gaseous WOCl2, name: dichlorooxotungsten / ωB97M-V//ωB97X-D3(BJ) (remark: a ground state's spin is unsure) / weight of W-centered 5d orbitals in the vertical-ionization hole orbital: 70 % / weight of Cl-centered 3p orbitals in the vertical-ionization hole orbital: 27 % / RMS radius of the vertically ionized orbital: 1.6 Å
titanium disilicide (space group Fddd), C54 phase, b < a < c, uniaxial tension along [100], all other stress components relaxed / r2SCAN / lateral strain ε_lat normal to the plane containing the load axis and [010] at 1% longitudinal tensile strain: 0.0 % / lateral strain ε_lat normal to the plane containing the load axis and [010] at 2.5% longitudinal tensile strain: -0.1 % / lateral strain ε_lat normal to the plane containing the load axis and [010] at 5% longitudinal tensile strain: -0.1 % / lateral strain ε_lat normal to the plane containing the load axis and [010] at 7.5% longitudinal tensile strain: -0.2 % / lateral strain ε_lat normal to the plane containing the load axis and [010] at 8.8% longitudinal tensile strain: -0.2 % / lateral strain ε_lat normal to the plane containing the load axis and [010] at 10% longitudinal tensile strain: -0.2 %
the asymmetric 68° grain boundary (1 -3 10)/(1 -1 -6) in Os2Al3-type Ru2Al3 / RPBE (remark: not checked against measurements; a lower structure may exist) / specific grain boundary energy: 1.41 J/m²
gaseous AsOF3, name: trifluorooxoarsenic / ωB97M-V without VV10//ωB97X-D3(BJ) / permanent dipole moment (PDM): 1.28 D
wurtzite AlN with Ca on 33.3% of the cation sites and V on 16.7% of the cation sites, stress-free, one quasi-random Al24Ca16V8N48 cell / r²SCAN+rVV10 (remark: not checked against measurements) / lattice constant a: 3.322 Å / unit-cell parameter c: 5.334 Å
intermediate in the aqueous oxidation of the Si-H bond of Si(GeH3)F2-H (a cluster model of SiGe) by HO2⁻, 3 further explicit waters, etchant at 1 mol/L, multistep oxidation; at this point: adduct / ωB97M-V/SMD//B3LYP-D4 / Wiberg bond index (WBI) for the Si-H bond to the departing group: 0.85 / IAO atomic charge at the Si centre: 1.36 e / charge of the departing H atom in the intrinsic atomic orbital basis: -0.23 e / WBI(Si–O, new bond): 0.53
a-GaZnO (Ga:Zn = 1:5), Ga atom (bonded to 4 O; 3.47 Å from the defect) at interstitial H (charge -1; as H on metal; nearest metals Zn at 1.6 Å, Zn at 1.7 Å, Zn at 3.2 Å, Zn at 3.2 Å and Zn at 3.2 Å) / r2SCAN (remark: not checked against measurements; a learned potential made the glass; usually not the lowest form at this charge; without the cell's charged background, about 0.2 eV higher per unit of positive charge; with the core hole its sign may differ) / initial-state contribution to the Ga 1s binding energy shift from the average over Ga atoms in the defect-free film: 0.12 eV / Ga 1s binding energy shift in the initial-state approximation, relative to the same atom without the defect: -0.03 eV
lead (space group Fm-3m), geometry optimized at the r²SCAN level / PBEsol + Boltzmann transport with a constant relaxation time (remark: the same calculation in r2SCAN missed its lab check on Hall coefficients for a constant mean free path; the mean Hall coefficient's sign depends on the scattering that is assumed) / ordinary Hall effect (OHE) coefficient at 295 K (weak field, negative for electrons): -0.176 ×10⁻¹⁰ m³/C
wurtzite GaN with Zn on 16.7% of the cation sites and Sn on 16.7% of the cation sites, stress-free, one quasi-random Ga32Zn8Sn8N48 cell / r²SCAN+rVV10 / density: 6.310 g/cm³ / effective polar-mode frequency perpendicular to the c-axis: 511 1/cm / effective polar phonon frequency along c: 490 1/cm
the gas-phase reaction MoOCl3 + H2 → Mo(O)HCl2 + HCl / CCSD(T)//PBE0-D3(BJ) (remark: not checked against measurements) / ΔH(298 K) of reaction: 71.7 kJ mol⁻¹
low quartz (silica), H interstitial defect neighboring a Mg atom occupying a Si lattice site (H_i–Mg_Si), charge 0, spin 1/2, about C1 symmetry, nucleus: O with 2 Si at 1.61 Å, 2.62 Å from the atom with the most spin / HSE06 / a_iso(¹⁷O): -6.22 MHz / anisotropic ¹⁷O hyperfine coupling constant b (A∥ = a + 2b): -2.49 MHz / nuclear quadrupole coupling constant of ¹⁷O: -5.28 MHz / EFG asymmetry (V_xx − V_yy)/V_zz: 0.23 / net unpaired spin inside the atomic Voronoi polyhedron: 0.013 electrons / local s-channel spin population (PAW-sphere projection): 0.001 electrons
aqueous cleavage of the Si-N bond of Si(OH)3-NHSiH3 (a cluster model of silicon nitride) by NH2OH (by its O), 3 extra explicit H2O, [etchant] = 1 M, associative pathway / PBE0-D3(BJ)/SMD//B3LYP-D4 (remark: this method missed its lab check; the change with temperature is unreliable; ωB97M-V's Si-N barriers are far below those from measured etch rates) / log10 of the Eyring rate constant per bond (s⁻¹) at 80 °C and 1 M etchant: -0.1
the reaction cyclo[CH2CHCHCHCHCHCHCH]* + O* → cyclo[CCHCH2CHCHCHCHCH]* + OH* on Cu(111) / rev-vdW-DF2 (remark: not checked against measurements) / reaction energy at infinite separation of the adsorbed species: 0.26 eV
amorphous SiO2 (densified) containing one interstitial Zn atom, q = 0, cell-to-cell mean / r2SCAN (remark: the glass is a bond-switching model) / atoms-in-molecules charge of Zn at the migration TS: 0.17 e / total magnetisation at the diffusion saddle point: 0 Bohr magnetons / first-neighbor distance of Zn at the saddle point for migration: 2.37 Å / E_strain(TS) of the amorphous host, migration: 0.65 eV
clean surface of InGaZnO4 in the amorphous phase, surface Ga atom (bonded to 3 O, and to C of the adsorbate; 1.2 Å below the adsorbate-free surface's top heavy atom) beside reacted CF2 (split into CF (on Ga and O) and F (on Ga and Zn)), adsorption density 0.86 nm⁻² / PBEsol ΔSCF on r²SCAN+rVV10 geometries (remark: its lab check passed, but had no case like this; one small patch, and a learned potential made the glass; other products may be lower) / Ga 2p3/2 BE shift from the substrate signal: 1.04 eV
the reaction WOCl4* + BH2* → WOCl3* + BH2Cl* on W(110) / rev-vdW-DF2 (remark: this method puts whole depositions too far uphill) / reaction energy at infinite separation of the adsorbed species: -0.40 eV